Simulation summary

RPBE//rev-vdW-DF2 run on the reaction (CH3)2NNH2* → N(CH3)2* + NH2* on Mo(110) (remark: not checked against measurements) finished: reaction energy E_rxn, non-interacting separate adsorbates = -2.22 eV
optB88-vdW//rev-vdW-DF2 run on reaction RuO(dmbd)* → Ru(dmbd)* + O* on Ru(10-11), dmbd: 2,3-dimethylbutadiene (remark: this method puts whole depositions too far uphill) finished: reaction energy E_rxn, non-interacting separate adsorbates = -0.33 eV